Calculated properties

RPBE//rev-vdW-DF2 gives the reaction MoHCp(CO)3* → MoCp(CO)3* + H* on Mo(110) (remark: this method puts whole depositions too far uphill) a surface reaction energy ΔE, each adsorbate in its own cell of -1.14 eV.
HSE06 ΔSCF on r2SCAN+rVV10 geometries gives an F atom (bonded to 2 Hf of the surface) of reacted XeF2 (split into Xe (with no bond to the surface) and 2 × F (on Hf)) on a-HfO2 with OH coverage of 6.7 nm⁻² (θ = 0.84 nm⁻²) (remark: its lab check passed, but had no case like this; one small patch, and a learned potential made the glass; other products may be lower) a F 1s core-level binding energy (CLBE, from the surface's pre-adsorption vacuum level, aligned to one measured peak) of 688.89 eV.
r2SCAN+rVV10//rev-vdW-DF2 gives the elementary step C2H2_ads → 2 CH_ads at the Si-terminated tetragonal WSi2(112) surface (remark: the same calculation in rev-vdW-DF2 missed its lab check; the surface itself rearranges) a reaction barrier measured from the adsorbed reactant of 1.05 eV and a transition-state energy relative to the gas-phase reactant of -1.51 eV.
PBEsol ΔSCF on r2SCAN geometries gives a nitrogen–silicon defect pair (NO–SiZr) in baddeleyite (zirconium dioxide) (charge -1, on the O site with 4 Zr at 2.15 to 2.27 Å, atom: Si with 3 O at 1.66 to 1.69 Å and 1 N at 1.75 Å, part of the defect) (remark: such values missed their lab check; the frozen core may make Si's shifts 10 to 20% too large) a ΔEB(Si 2p) relative to Si_Zr (q = 0) of -0.82 eV.
ωB97M-V//ωB97X-D3(BJ) gives the gas-phase dissociation BMe2(CH2tBu)⁺ → BMe2 + CH2tBu⁺ (rearranged) (remark: not checked against measurements) a ΔE_diss(0 K) of 1.61 eV.
B3LYP-D4/C-PCM gives GeH2F-GeH3(aq) (before the bond indicated by the dash is attacked) a Ge-Ge bond distance (bond to the leaving group) of 2.436 angstrom.
RPBE//r2SCAN+rVV10 predicts that the removal of one surface atom as H2O(g) on hydroxylated anatase TiO2(001) with 4.7 terminal OH/nm² after adsorption of 1.6 HCl/nm² (1.28 nm² supercell) (remark: not checked against measurements; an upper bound) has an E_removal (easiest site found, any ligands from the surface) of 0.29 eV.
harmonic transition-state theory on r2SCAN+rVV10//rev-vdW-DF2 predicts that breakdown of Al(CH2CHCH2)(CH3) already adsorbed on Al/Rh-terminated RhAl(110) into Al(CH3)* and CH2CHCH2* (remark: the same calculation in rev-vdW-DF2 missed its lab check on barriers) has a log10 of the forward rate coefficient in s⁻¹ at 200 °C of 11.6, a log10 of the forward rate coefficient in s⁻¹ at 300 °C of 11.7, a log10 of the forward rate coefficient in s⁻¹ at 400 °C of 11.8 and a log10 of the reverse rate coefficient in s⁻¹ per surface site at 300 °C, for unit coverages of the reacting species of 6.9.